Computed values

Task: estimate the rev-vdW-DF2 result for dissociation of adsorbed MoCl₅ into MoCl₄* and Cl* on Si-terminated MoSi₂(112) (tetragonal phase) bearing 3.2 N(CH₃)₂ per nm² (surface cell area 1.24 nm²).
Answer: Mo-Cl separation at the saddle point for the dissociating bond 3.15 Å, modulus of the imaginary harmonic frequency of the transition structure on a rigid slab 47 cm^-1, net Bader charge of the adsorbate at the transition state -1.38 e and E_ZPE(TS) − E_ZPE(IS) -0.01 eV